PBEsol gives MgSm2Y in P4mm a longitudinal sound speed in the polycrystalline material of 2.886 km/s, a transverse elastic wave velocity in the polycrystal of 1.617 km/s and a Debye temperature from elastic wave velocities of 171.2 K.
HISS predicts that Y2Ag2Sn in P2/m has a calculated electronic band gap of 0.0 eV.
MACE-MPA-0 (machine-learned potential) gives InB3Sb4 in P-4m2 (remark: doubtful: it relaxed to a cell whose proportions differ from the given one's by over 8%) a bulk modulus K of 82 GPa.
r2SCAN gives LuNbS3O in C2 a D_calc of 5.252 g/cm3, a mean nearest-neighbor separation of 2.246 Å, an a-axis lattice constant of 7.849 Å, a b-axis length of 15.07 Å, a cell parameter along the c axis of 5.482 Å and a β angle of the conventional unit cell of 132.2 °.
r2SCAN gives Ag2GaAlO4 in P-3m1 a cell volume per atom of 12 Å3/atom.
LDA predicts that RbKSe in F-43m has a cell volume per atom of 37 Å3/atom.
SevenNet-0 (machine-learned potential) predicts that RuNi7 in Fm-3m has a bulk modulus K of 247 GPa.
HSE06 predicts that Na2Li2Ca4SbAsP2 in Pm has a Γ-point frequency of the computational cell's topmost phonon branch of 329.8 cm⁻¹ and a formation energy referenced to the Pm phases of NaLiCa2AsP and NaLiCa2SbP of 1.729 meV atom⁻¹.
MACE-MPA-0 (machine-learned potential) gives Mg3La3Sc3CdIn2 in Imm2 an E_form of -0.3 eV/atom.
PET-OMAD-S (machine-learned potential) gives Ba2LaTaO6 in C2/m (-2% biaxial strain in the (001) plane) a cell volume per atom of 16 Å3/atom.
PBEsol predicts that SrMgCu2 in R3m (on the lattice of SrMgZn2) has a calculated electronic band gap of 0.0 eV.
PBE0@PBE gives LiCaAs in P-6m2 a calculated electronic band gap of 1.5 eV.
r2SCAN predicts that ZrTiAu in Imma has an electronic density of states near the Fermi level (within about 0.2 eV) of 1.244 states/eV per atom, a direction-averaged Drude plasma frequency of 3.543 eV and a direction-averaged ρλ of 10.89 10⁻¹⁶ Ω m².
PBEsol gives TaTiN2 in Pmc2_1 an electronic density of states near the Fermi level (within about 0.2 eV) of 0.483 states/eV per atom, a G_H of 70.71 GPa, an E_Hill of 190.8 GPa, an isotropic Poisson ratio (VRH) of 0.349, a longitudinal sound speed in the polycrystalline material of 5.931 km/s and a transverse elastic wave velocity in the polycrystal of 2.855 km/s.
PET-MAD-S 1.6 (machine-learned potential) gives BeHg2Te3 in P3m1 a cell volume per atom of 31 Å3/atom.
PBEsol predicts that Au2AgNiIn2 in C2 (remark: without LO-TO splitting) has a top zone-centre optical mode of 233 cm⁻¹.